Computed values

Task: estimate the r²SCAN+rVV10 result for alpha-V2O5 in Pmmn, #59 (remark: doubtful: it relaxed to a cell whose proportions differ from the given one's by over 8%).
Answer: average electron effective mass 2.68 m0

Task: estimate the DFT-PBEsol result for a neutral Pd-on-Y antisite defect (Pd_Y) in Al3Pd4Y in R-3m, #166 (32-atom cell, chemical potentials of the pure elements).
Answer: defect formation enthalpy ΔHf 2.12 eV

Task: estimate the DFT-PBEsol result for a neutral Fe vacancy (next to 2 Co, 2 Fe, 6 Ni and 2 Pt) in Fe3CoPtNi3 in Fmmm (32-atom cell).
Answer: average outward displacement of the defect's nearest neighbors -0.029 Å and maximum change in position of a host atom 0.090 Å

Q: What does DD-r²SCANH give for Al7As5Sb2 in I-4m2?
A: The calculated width of the largest electronic gap close to EF is 1.858 eV and the calculated energy of the lowest unoccupied state relative to the highest occupied state is 1.858 eV.

Task: estimate the ωB97X result for Bi4Li4SeS3 in Cm, #8 (remark: doubtful: it includes the strain energy of another functional's geometry).
Answer: energy of mixing ΔE_mix (reference states: LiBiS and LiBiSe, both in space group P21/m) 1.453 meV atom⁻¹

Q: What does DFT (LDA) give for a neutral native Ge interstitial (Ge_i) in Sc7Ge2Te2 in Imm2, #44 (cell size N_atoms = 33)?
A: The near-Fermi-level density of states (DOS, window half-width ≈ 0.4 eV) is 0.979 states/eV per atom.

Task: estimate the MACE-MPA-0 (machine-learned potential) result for the (100) Al4Ni2Co surface in C2/m, #12 (8.7 Å thick film).
Answer: surface formation energy 1.45 J/m²

Task: estimate the DFT-PBEsol result for Ti3Sn in Pm-3n.
Answer: near-Fermi-level density of states (DOS, window half-width ≈ 0.4 eV) 1.502 states/eV per atom

Q: What does vdW-DF-C09 give for a substitutional Ir impurity at the Co site (Ir_Co) in Al3CoTi4 in Cm, #8 (1 out of 5) (remark: doubtful: it includes the strain energy of another functional's geometry)?
A: The substitution energy E_sub is -1.08 eV.

Task: estimate the HISS result for the (110) Al2IrRu3Ta2 surface in P4mm, #99 (6.5 Å thick film).
Answer: calculated band-gap energy 0.00 eV

Q: What does DFT-r2SCAN give for a substitutional P impurity at the O site (P_O) in Nb4SrLi3O12 in Im-3, #204 (1 out of 24)?
A: The lattice constant a is 7.771 Å, the average of the 3 shortest interatomic distances from the doping site is 2.352 Å and the atomic volume change ΔΩ/Ω0 is 4.913 %.

Task: estimate the r²SCAN+rVV10 result for RhIr3 in I4/mmm, #139.
Answer: volume per atom 13.9 Å^3/atom